At the PET-OMat-S (machine-learned potential) level, Zn5NiSc6 (Cmmm, No. 65) shows an E_f of -0.40 eV atom⁻¹. According to PBEsol, RhTa2 (I4/mcm, No. 140) has an E_f of -0.30 eV atom⁻¹. According to LDA, a two-dimensional crystal of HfSeTe (P-3m1, No. 164) (1L) (remark: doubtful: it includes the strain energy of another functional's geometry) has an E_f of -0.99 eV atom⁻¹. According to PET-MAD-S 1.6 (machine-learned potential), Ga2ZnPo3Te (Cm, No. 8) has an E_f of -0.31 eV atom⁻¹. According to r2SCAN, TbMg (Pm-3m, No. 221) has an E_f of -0.02 eV atom⁻¹. According to r2SCAN-L, Rh3Ta (R-3m, No. 166) (remark: doubtful: it includes the strain energy of another functional's geometry) has an E_f of -0.56 eV atom⁻¹. At the PBEsol level, In4Rh6NbTi (I4/mmm, No. 139) shows an E_f of -0.48 eV atom⁻¹. At the r2SCAN level, Pd3Pt3NiSn (Amm2) shows an E_f of -0.20 eV atom⁻¹. According to r2SCAN, InAlPt3Pd3 (C2/m, No. 12) has an E_f of -0.55 eV atom⁻¹. According to PBEsol, Sr2BaTeS2 (Cc, No. 9) has an E_f of -1.99 eV atom⁻¹. According to HSE06, Ir2Sc4Si (R-3m, No. 166) (remark: doubtful: it includes the strain energy of another functional's geometry) has an E_f of -0.92 eV atom⁻¹. At the r2SCAN+rVV10 level, AuPtTi (P4/nmm, No. 129) shows an E_f of -0.79 eV atom⁻¹. According to PBEsol, Ni4Zr3As2Sb2 (I-42m, No. 121) has an E_f of -0.70 eV atom⁻¹. According to SevenNet-l3i5+D3(BJ) (machine-learned potential), a two-dimensional crystal of TeP2O6F2 (P-3, No. 147) (1L) has an E_f of -1.94 eV atom⁻¹. According to r2SCAN+rVV10, CoMoSi (Pnma, No. 62) has an E_f of -0.43 eV atom⁻¹. At the r2SCAN level, Zr5HfN6 (P-62m, No. 189) shows an E_f of -1.67 eV atom⁻¹.